Calculated properties

When ordered In0.5Al0.5N (space group #156) is calculated with DFT (r2SCAN), the V/N is 12.9 Å^3/atom.